Relaxed structures from a DFT study of interstitial F in InAl3P4 (P-43m)

They can include metastable forms and reference structures, such as a clean host or a free molecule. Learned potentials proposed many of the starting structures, and made any amorphous part.

A periodic cell (Al36FIn12P48, charge +1), relaxed in r2SCAN with forces of up to 0.29 eV/Å left:
97
Lattice="5.5794 11.1589 5.5794 5.5794 5.5794 -11.1589 -5.5794 11.1589 -5.5794" pbc="T T T"
P 1.439 18.188 -15.289
Al 2.744 16.709 -13.955
Al 2.791 11.171 -13.912
Al -0.016 13.973 -13.925
P 4.124 12.634 -12.608
P 1.435 15.285 -12.594
P 4.07 18.158 -12.606
Al 2.791 8.373 -11.164
In -0.002 11.176 -11.162
Al 2.787 13.958 -11.153
In -0.01 16.759 -11.152
Al 2.76 19.538 -11.162
In 5.503 22.44 -11.039
P 4.128 9.708 -9.714
P 1.46 12.624 -9.701
P 7.036 12.615 -9.697
P -1.459 15.284 -9.714
P 4.127 15.292 -9.704
P 1.455 18.202 -9.694
P 7.031 18.191 -9.692
P 4.115 20.851 -9.703
P 7.065 23.826 -9.654
Al 0.066 8.42 -8.406
Al 5.568 8.367 -8.377
Al 8.338 11.133 -8.374
Al 2.814 11.181 -8.381
Al -0.008 13.949 -8.382
Al 5.581 13.954 -8.37
Al 2.789 16.738 -8.373
Al 8.37 16.726 -8.361
Al 5.58 19.531 -8.356
Al 2.774 22.312 -8.36
P 1.509 9.707 -7.064
P -1.478 12.613 -7.068
P 4.114 7.034 -7.049
P 7.013 9.702 -7.031
P 4.12 12.643 -7.035
P 1.447 15.283 -7.045
P 7.029 15.282 -7.031
P 4.114 18.198 -7.04
P 1.447 20.86 -7.026
P 7.029 20.867 -7.032
P 4.113 23.774 -7.045
In -0.027 11.099 -5.671
In 0.057 5.606 -5.572
Al -2.785 8.411 -5.568
Al 2.809 8.373 -5.58
In 5.567 11.176 -5.58
Al -2.861 13.925 -5.645
Al 8.355 13.944 -5.58
Al 2.762 13.955 -5.585
In 0.008 16.727 -5.58
In 5.568 16.737 -5.582
In 11.139 16.744 -5.591
Al 2.787 19.526 -5.578
P 1.432 12.53 -4.201
P -1.554 15.273 -4.218
P 1.485 7.056 -4.105
P -1.45 9.717 -4.116
P 4.133 9.71 -4.122
P 7.03 12.614 -4.117
P 4.095 15.289 -4.103
P 9.7 15.277 -4.138
P 1.461 18.184 -4.102
P 7.043 18.186 -4.14
P 4.128 20.864 -4.138
Al -0.282 13.681 -3.087
Al 0.011 2.784 -2.79
Al 2.804 5.577 -2.788
Al 0.002 8.37 -2.788
Al 5.576 8.371 -2.782
Al 2.765 11.132 -2.796
Al 5.575 13.957 -2.788
Al 8.368 16.731 -2.8
Al 2.969 16.913 -2.781
Al 0.003 19.533 -2.788
Al 2.779 22.307 -2.81
F 0.909 14.815 -2.346
P 1.435 4.135 -1.486
P 4.092 12.621 -1.477
P 7.033 15.283 -1.46
P -1.471 18.185 -1.48
P 1.447 20.866 -1.456
P 4.129 7.034 -1.447
P 1.458 9.69 -1.446
P 4.233 18.316 -1.414
P 1.834 15.663 -1.077
In 0.003 5.585 -0.004
Al 2.796 8.358 0.009
In 0.01 11.148 -0.007
In 5.566 11.161 -0.007
Al 8.366 13.948 -0.005
Al 2.907 13.897 0.124
P 7.028 12.614 1.443
P 4.124 9.702 1.456
P 4.168 15.337 1.49
P 4.113 12.627 4.107

A periodic cell (Al18FIn6P24, charge +1), relaxed in HSE06 with forces of up to 0.11 eV/Å left:
49
Lattice="-5.5794 -5.5794 5.5794 -5.5794 5.5794 5.5794 -5.5794 0 -11.1589" pbc="T T T"
P -7.017 -1.434 -9.695
P -7.046 1.464 -7.056
Al -8.312 -2.653 -5.701
In -5.579 0.01 -5.6
Al -8.374 2.785 -5.574
P -10.08 -3.756 -4.487
P -7.025 -1.448 -4.129
P -9.701 1.456 -4.133
F -9.299 -4.894 -3.422
Al -11.328 -2.614 -2.772
Al -8.366 0.009 -2.801
Al -2.812 -0.013 -2.828
Al -5.543 2.742 -2.793
Al -11.132 2.786 -2.795
P -9.711 -1.453 -1.484
P -4.123 -1.451 -1.465
P -15.27 -1.434 -1.451
P -7.027 1.443 -1.461
P -12.601 1.464 -1.456
P -6.989 -4.117 -1.419
P -9.695 4.032 -1.357
In -0.156 -0.03 -0.166
Al -8.389 -2.795 -0.01
In -11.13 0.018 0.001
In -5.576 -0.003 -0.016
Al -8.336 2.726 0.059
P -9.701 -4.146 1.424
P -12.538 -1.511 1.429
P -7.062 -1.431 1.419
P -4.141 1.476 1.431
P -9.695 1.428 1.485
P -7.016 4.128 1.455
Al -5.617 -2.749 2.748
Al -2.805 0.04 2.745
Al -8.363 -0.006 2.807
Al -11.14 2.783 2.781
Al -5.571 2.802 2.789
Al -13.669 -0.291 3.065
P -7.114 -4.07 4.041
P -9.724 -1.446 4.113
P -4.163 -1.393 4.072
P -7.04 1.482 4.117
Al -8.414 -2.77 5.558
In -11.118 0.004 5.617
In -5.593 0.046 5.567
Al -8.364 2.813 5.576
P -7.13 -1.355 6.987
P -9.716 1.511 7.039
Al -8.415 0.07 8.372

A periodic cell (Al18FIn6P24, net moment 1 μB), relaxed in HSE06 with forces of up to 0.40 eV/Å left:
49
Lattice="-5.5794 -5.5794 5.5794 -5.5794 5.5794 5.5794 -5.5794 0 -11.1589" pbc="T T T"
P -7.007 -1.418 -9.716
P -7.02 1.491 -7.063
Al -8.315 -2.599 -5.697
In -11.151 0.045 -5.581
In -5.561 0.038 -5.596
Al -8.335 2.812 -5.564
P -10.091 -3.53 -4.544
P -7.019 -1.394 -4.124
P -9.693 1.494 -4.123
Al -5.605 -2.788 -2.798
Al -11.255 -2.603 -2.762
Al -8.361 0.046 -2.788
Al -2.796 -0.016 -2.804
Al -5.487 2.729 -2.762
Al -11.127 2.827 -2.77
P -7.137 -4.142 -1.543
P -4.14 -1.457 -1.457
P -12.624 1.495 -1.461
P -15.257 -1.41 -1.43
P -9.705 -1.39 -1.448
P -7.016 1.467 -1.432
P -9.691 3.974 -1.251
Al -8.393 -2.78 -0.025
In -5.556 0.017 0.008
In -11.159 0.055 0.018
Al -8.322 2.706 0.135
P -9.661 -4.148 1.438
P -7.054 -1.43 1.42
P -4.113 1.516 1.433
P -12.454 -1.56 1.452
P -9.706 1.42 1.537
P -6.994 4.14 1.476
F -15.128 -0.243 1.813
Al -2.767 0.072 2.721
Al -5.616 -2.738 2.774
Al -8.353 -0.01 2.825
Al -5.543 2.827 2.814
Al -13.833 -0.386 2.937
P -4.137 -1.336 4.029
P -7.101 -4.082 4.065
P -9.71 -1.429 4.145
P -7.025 1.492 4.121
In -5.621 -5.518 5.52
In -11.202 0.046 5.544
Al -8.365 -2.737 5.573
Al -8.36 2.821 5.581
P -7.116 -1.325 7.032
P -9.763 1.521 7.005
Al -8.443 0.095 8.367

A periodic cell (Al18FIn6P24, charge -1), relaxed in HSE06:
49
Lattice="-5.5794 -5.5794 5.5794 -5.5794 5.5794 5.5794 -5.5794 0 -11.1589" pbc="T T T"
P -9.634 -1.535 -6.975
P -7.06 1.458 -7.042
In -11.115 -0.045 -5.591
In -5.527 0.028 -5.644
Al -8.373 2.783 -5.573
Al -8.228 -2.915 -5.405
P -9.836 -4.13 -4.125
P -7.022 -1.296 -4.138
P -9.724 1.469 -4.127
Al -11.204 -2.776 -2.786
Al -2.828 -0.033 -2.78
Al -8.374 0.052 -2.781
Al -11.154 2.82 -2.797
Al -5.59 2.783 -2.789
P -9.667 -1.485 -1.486
P -4.184 -1.54 -1.527
P -12.578 1.443 -1.495
P -9.645 4.167 -1.52
P -7.027 1.466 -1.431
P -7.041 -4.129 -1.321
In -11.119 -0.027 -0.033
In -5.561 -0.047 -0.039
Al -8.372 2.816 -0.013
Al -8.367 -2.771 0.055
P -12.594 -1.483 1.431
P -1.487 -1.464 1.44
P -9.655 1.437 1.427
P -4.133 1.425 1.449
P -9.708 -4.12 1.469
P -7.011 -1.443 1.487
F -12.621 1.511 1.472
P -7.036 4.114 1.475
Al -11.341 2.653 2.642
Al -13.849 0.141 2.687
Al -5.56 -2.787 2.824
Al -8.348 0.017 2.796
Al -2.813 -0.033 2.81
Al -5.581 2.769 2.791
P -7.062 -4.137 4.109
P -9.703 -1.453 4.123
P -7.013 1.44 4.151
Al -8.378 -2.803 5.581
In -11.143 -0.023 5.621
Al -8.399 2.789 5.554
In -5.623 5.556 5.555
P -7.053 -1.444 7.021
P -9.704 1.458 7.045
Al -8.362 0.017 8.362
P -9.702 -1.455 9.695

A periodic cell (Al18FIn6P24, charge +1), relaxed in DD-RSH-CAM with forces of up to 0.26 eV/Å left:
49
Lattice="-5.5794 -5.5794 5.5794 -5.5794 5.5794 5.5794 -5.5794 0 -11.1589" pbc="T T T"
P -7.021 -1.437 -9.69
P -7.05 1.465 -7.059
Al -8.307 -2.66 -5.691
In -5.578 0.011 -5.601
Al -8.374 2.786 -5.574
P -10.062 -3.77 -4.474
P -7.024 -1.448 -4.125
P -9.7 1.456 -4.132
F -9.293 -4.891 -3.429
Al -11.32 -2.62 -2.775
Al -8.364 0.012 -2.801
Al -2.811 -0.009 -2.825
Al -5.549 2.747 -2.794
Al -11.133 2.786 -2.795
P -9.706 -1.454 -1.487
P -4.12 -1.456 -1.469
P -15.265 -1.438 -1.455
P -7.027 1.445 -1.459
P -12.604 1.464 -1.459
P -6.998 -4.113 -1.425
P -9.693 4.035 -1.365
In -0.151 -0.033 -0.162
Al -8.39 -2.792 -0.008
In -11.129 0.016 -0.002
In -5.572 -0.006 -0.015
Al -8.336 2.73 0.056
P -9.7 -4.142 1.429
P -12.548 -1.504 1.432
P -7.065 -1.431 1.422
P -4.14 1.479 1.438
P -9.692 1.431 1.484
P -7.021 4.129 1.457
Al -5.618 -2.751 2.749
Al -2.807 0.038 2.748
Al -8.365 -0.005 2.807
Al -11.14 2.782 2.78
Al -5.575 2.804 2.79
Al -13.692 -0.27 3.048
P -7.113 -4.068 4.045
P -9.723 -1.45 4.11
P -4.16 -1.405 4.077
P -7.044 1.484 4.115
Al -8.414 -2.77 5.56
In -11.123 0.003 5.61
In -5.593 0.042 5.565
Al -8.364 2.812 5.577
P -7.129 -1.362 6.991
P -9.716 1.511 7.039
Al -8.415 0.069 8.369

A periodic cell (Al18FIn6P24, net moment 1 μB), relaxed in DD-RSH-CAM with forces of up to 0.33 eV/Å left:
49
Lattice="-5.5794 -5.5794 5.5794 -5.5794 5.5794 5.5794 -5.5794 0 -11.1589" pbc="T T T"
P -7.012 -1.423 -9.705
P -7.023 1.491 -7.062
Al -8.317 -2.59 -5.698
In -11.148 0.045 -5.579
In -5.557 0.039 -5.595
Al -8.335 2.811 -5.566
P -10.101 -3.512 -4.544
P -7.02 -1.392 -4.121
P -9.685 1.494 -4.119
Al -5.611 -2.787 -2.794
Al -11.263 -2.596 -2.754
Al -8.36 0.045 -2.783
Al -2.788 -0.015 -2.801
Al -5.482 2.729 -2.759
Al -11.128 2.822 -2.771
P -7.149 -4.146 -1.557
P -4.134 -1.46 -1.462
P -12.631 1.501 -1.461
P -15.256 -1.41 -1.43
P -9.703 -1.395 -1.445
P -7.017 1.472 -1.435
P -9.691 3.972 -1.26
Al -8.388 -2.783 -0.027
In -5.559 0.011 0.006
In -11.162 0.056 0.017
Al -8.324 2.709 0.133
P -9.651 -4.144 1.444
P -7.058 -1.435 1.427
P -4.119 1.515 1.433
P -12.453 -1.569 1.453
P -9.709 1.429 1.538
P -6.993 4.136 1.479
F -15.106 -0.236 1.8
Al -2.771 0.077 2.72
Al -5.615 -2.744 2.771
Al -8.357 -0.007 2.822
Al -5.542 2.827 2.817
Al -13.847 -0.388 2.915
P -4.137 -1.338 4.022
P -7.093 -4.084 4.074
P -9.701 -1.433 4.145
P -7.029 1.492 4.118
In -5.61 -5.525 5.54
In -11.207 0.046 5.537
Al -8.365 -2.742 5.578
Al -8.36 2.821 5.581
P -7.119 -1.323 7.033
P -9.76 1.518 7.003
Al -8.444 0.097 8.368

A periodic cell (Al18FIn6P24, charge -1), relaxed in DD-RSH-CAM with forces of up to 0.16 eV/Å left:
49
Lattice="-5.5794 -5.5794 5.5794 -5.5794 5.5794 5.5794 -5.5794 0 -11.1589" pbc="T T T"
P -9.627 -1.542 -6.975
P -7.062 1.459 -7.043
In -11.113 -0.047 -5.593
In -5.526 0.026 -5.645
Al -8.373 2.783 -5.573
Al -8.223 -2.92 -5.402
P -9.833 -4.126 -4.122
P -7.025 -1.298 -4.135
P -9.722 1.471 -4.125
Al -11.204 -2.774 -2.784
Al -2.829 -0.034 -2.778
Al -8.376 0.052 -2.78
Al -11.153 2.822 -2.798
Al -5.591 2.783 -2.789
P -9.669 -1.484 -1.484
P -4.184 -1.547 -1.535
P -12.58 1.446 -1.498
P -9.638 4.166 -1.527
P -7.029 1.468 -1.432
P -7.045 -4.125 -1.324
In -11.124 -0.021 -0.028
In -5.559 -0.05 -0.041
Al -8.372 2.817 -0.014
Al -8.369 -2.77 0.056
P -12.596 -1.485 1.434
P -1.489 -1.465 1.442
P -9.651 1.44 1.429
P -9.707 -4.118 1.471
P -7.012 -1.445 1.49
P -4.132 1.426 1.451
F -12.62 1.51 1.471
P -7.038 4.113 1.477
Al -11.344 2.649 2.637
Al -13.846 0.144 2.684
Al -5.559 -2.786 2.825
Al -8.348 0.017 2.796
Al -2.814 -0.033 2.811
Al -5.581 2.769 2.791
P -7.064 -4.135 4.107
P -9.7 -1.455 4.12
P -7.015 1.442 4.151
Al -8.378 -2.803 5.581
In -11.144 -0.023 5.62
Al -8.4 2.79 5.554
In -5.622 5.556 5.555
P -7.055 -1.445 7.023
P -9.703 1.461 7.047
Al -8.363 0.018 8.361
P -9.699 -1.458 9.692

A periodic cell (Al18FIn6P24, charge -1), relaxed in DD-RSH-CAM with forces of up to 0.14 eV/Å left:
49
Lattice="-5.5794 -5.5794 5.5794 -5.5794 5.5794 5.5794 -5.5794 0 -11.1589" pbc="T T T"
Al -8.367 0.027 -8.344
P -7.099 1.521 -6.988
Al -8.353 -2.798 -5.608
In -5.635 0.044 -5.562
Al -8.468 2.904 -5.429
P -9.73 -4.072 -4.148
P -7.027 -1.482 -4.12
P -9.684 1.33 -4.114
F -9.691 4.114 -4.06
Al -10.983 2.936 -2.919
Al -11.177 -2.791 -2.768
Al -8.353 -0.059 -2.769
Al -13.929 0.041 -2.786
Al -2.802 -0.014 -2.791
P -7.126 -4.195 -1.537
P -4.141 -1.475 -1.467
P -12.567 1.545 -1.539
P -7.045 1.465 -1.462
P -9.696 -1.479 -1.434
P -9.699 4.117 -1.294
In -11.159 0.057 -0.064
Al -8.353 -2.833 -0.021
In -5.584 0.002 -0.016
Al -8.35 2.771 0.066
P -7.036 -1.461 1.433
P -1.508 -1.422 1.44
P -9.694 -4.138 1.461
P -12.475 -1.454 1.457
P -9.701 1.433 1.482
P -4.132 1.446 1.457
P -7.014 4.128 1.477
Al -14.111 -0.192 2.643
Al -11.108 -2.797 2.81
Al -5.589 -2.796 2.768
Al -8.359 -0.013 2.797
Al -11.191 2.743 2.807
Al -5.558 2.8 2.795
P -7.078 -4.096 4.099
P -4.127 -1.472 4.096
P -7.022 1.455 4.131
P -9.696 -1.441 4.156
In -11.207 0.03 5.544
In -5.605 -5.551 5.556
Al -8.379 -2.785 5.598
In -5.586 -0.048 5.571
Al -8.382 2.795 5.581
P -7.051 -1.458 7.048
P -9.718 1.45 7.014
P -9.703 -1.42 9.672
